Computed values

Task: estimate the r2SCAN+rVV10 result for a surface Mo atom (bonded to H, O and 10 Mo, and to C of the adsorbate; 1.0 Å below the adsorbate-free surface's top heavy atom) beside intact adsorbed AlEt3 on O-covered Mo(110) (0.50 ML, threefold sites, 2×1) (coverage 0.89 per nm²) (remark: at best metastable, as a reacted form is lower).
Answer: bond length Mo-H 2.01 Å, bond length Mo-O 2.14 Å, shortest bond length Mo-Mo 2.61 Å, longest bond length Mo-Mo 3.24 Å and bond length Mo-C (to the adsorbate) 2.57 Å